Simulation summary

| compound | case | functional | remark | largest angle subtended at W by Cl and H [°] | H-W-H bond angle [°] |
|---|---|---|---|---|---|
| gaseous WH2Cl3 | name: trichlorodihydridotungsten | ωB97X-D3(BJ) | a structure keeps a stray imaginary mode | 129 | 58 |